{"formula": "Al1 Mn1 Pt1 Rh1", "sg": "F-43m, #216", "case": "cell parameters taken from MnCoPtAl", "xc": "HSE06", "calculated energy band gap [eV]": 0.00}
{"formula": "cubic potassium metatantalate", "case": "starting from the Pm-3m structure", "xc": "r²SCAN", "calculated energy band gap [eV]": 2.58, "experiment": "band gap 3.5 eV (perovskite, approximate)"}